r²SCAN+rVV10 run on a-SiO2 with OH coverage of 4.1 nm⁻², F atom (in F2Si; bonded to Si; one of 2 alike) of reacted SiF2 (inserted into a surface Si-O bond), surface coverage 0.69 nm⁻² (remark: one small patch, and a learned potential made the glass; the surface is metastable, as it has a lower form; other products may be lower) finished: d_F-Si = 1.58 Å, vertical distance above the highest heavy atom of the adsorbate-free surface = 1.5 Å
PBEsol at r²SCAN's lattice run on diamond cubic Si in Fd-3m, vacancy of Si next to interstitial F, charge -1, Cs symmetry (remark: the ground state's spin is unsure) finished: d(F–Si) at the defect (64-atom host supercell, 1 k-point) = 1.651 Å